First-principles data

formula  symmetry  case  functional  E<sub>surf</sub> [J m-2]
cubic Sc<sub>2</sub>N  #227  (100) surface plane  r2SCAN  1.3